First-principles data

When zinc-blende SiGe in F-43m (+3.6% biaxial strain in the (110) plane) is calculated with GW (G0W0@PBEsol), the calculated direct band gap is 1.464 eV.
When GaAl₂Sb₂As in P3m1 is calculated with PBE (remark: doubtful: the gap is so narrow that the bands may be crossed or inverted), the calculated direct band gap is 0.062 eV.
We ran LDA+U on ordered Ba₀.₅Sr₀.₅Hf₀.₅Ti₀.₅O₃ in F4̄3m (biaxial ε∥ = -2.4%, (001) plane) and found that its calculated direct band gap is 2.702 eV.
When Cd₃Se₂Te in Cmc2₁ is calculated with PBE, the calculated direct band gap is 0.691 eV.